| Formula | Space group | System | Theory | Computed band gap [eV] | experiment |
|---|---|---|---|---|---|
| CoGeTe (0 0 1) | Pbca | film thickness 16.5 Å | HSE06 | 0.80 | bulk CoGeTe (orthorhombic, Pbca): band gap 0.6 eV (approximate) |